Simulation summary

triclinic KAgZnSeS (P-1) by DD-r²SCANH => computed minimum vertical band gap 3.243 eV
L12 MnNi3 (Pm-3m), +0.8% biaxial strain in the (001) plane by LDA => density of states within about 0.2 eV of the Fermi energy 1.338 states/eV per atom, average band velocity magnitude at EF 2.104 10⁵ m/s, spin polarisation near the Fermi level 17.99 %, maximum site-projected spin moment 2.917 μB; vs lab value: unstrained MnNi3 (Pm-3m): ordered moment 3.18 μB (for Mn, ordered alloy, average Mn moment)
monoclinic WSTe (Pm) by HSE06+D3(BJ) => computed band gap 1.2 eV
inverse Heusler Fe2CoSi, +0.75% biaxial strain in the (001) plane by HSE06 => volume 11 Å³ per atom
rhombohedral Ti3Ru4Cu (R-3m) by HSE06 => computed band gap 0.0 eV
cubic zirconium monosilicide (Fm-3m) by r²SCAN => heat of formation -0.8 eV per atom; vs lab value: ZrSi (phase not stated): formation enthalpy -155 kJ/mol (298 K)
InAlPAs (P3m1) by r²SCAN => volume 24 Å³ per atom
tetragonal Tl2AsF5 (I4mm) by SCAN+rVV10 => effective mass of electrons 0.61 m₀
orthorhombic TaW3 (Immm) by EAM (force field) (remark: without LO-TO splitting) => highest optical phonon frequency at Γ 219 1/cm
rhombohedral Li2CuRh3S6 (R-3) by RPA@r²SCAN (remark: doubtful: the cell and its end members may not have kept one structure) => E_mix (ref. LiRhS2 and CuRhS2, both P-3m1) -3.936 meV/atom
cubic ZrNbAl4 (F-43m), +0.5% biaxial strain in the (001) plane by HSE06 => computed band gap 0.0 eV
trigonal BaSrAl2Ga2O8 (P-3) by HSE06 (remark: doubtful: it includes the strain energy of another functional's geometry) => E_mix (ref. BaSrAl4O8 and BaSrGa4O8, both P-31m) 0.148 meV/atom
WRu3Si2 (P4/mmm) by rev-vdW-DF2 (remark: doubtful: it includes the strain energy of another functional's geometry) => heat of formation -0.4 eV per atom
La2ScGe2 (Immm) by PET-OMAD-S (machine-learned potential) => volume 26 Å³ per atom
rhombohedral Sr2Ir3Rh (R-3m) by PET-OMat-S (machine-learned potential) => volume 19 Å³ per atom
trigonal CsRbTeF6 (P3), -1% biaxial strain in the (0001) plane by LDA => elastic strain energy 0.242 meV/atom, mean biaxial stress (tension positive) -0.159 GPa